When a Ge atom (bonded to 3 Ge at 2.55 to 2.64 Å; 0.0 Å from the defect's centre; 0.3 Å into the amorphous GeO2 from the interface) at a Ge dangling bond (backed by three Ge) (charge -1; 0.3 Å into the amorphous GeO2 from the interface) in a stack of GeO2 on Ge(001) (model 2) is calculated with HSE06 hybrid DFT (remark: one small model of the interface), the IAO partial charge on Ge in the ground state is -0.08 e.